We ran r2SCAN+rVV10 on Cu2TeBr (space group P4mm) and found that its wavelength of the dip in reflectivity is 480 nm and its minimum reflectance of the dip is 14 %.